Q: What does WC give for ZnPbF6 (No. 148) (uniaxial [1-100] strain of +2%)?
A: The calculated Eg is 2.12 eV.